First-principles data

compound, system, functional, remark, initial-state Zn 1s core-level binding energy shift relative to the Zn average in the defect-free film [eV], "initial-state contribution to the Zn 1s binding energy shift, referenced to the same atom with no defect present [eV]"
a-GaZnO (Ga:Zn = 1:2), "Zn atom (bonded to 4 O; 4.00 Å from the defect) at an O vacancy (charge 0; the missing O was bonded to 1 Ga and 2 Zn; nearest metals Zn at 1.3 Å, Ga at 1.6 Å, Zn at 1.7 Å, Zn at 3.4 Å and Ga at 3.5 Å)", r2SCAN, not checked against measurements; a learned potential made the glass; with the core hole its sign may differ, 0.14, -0.15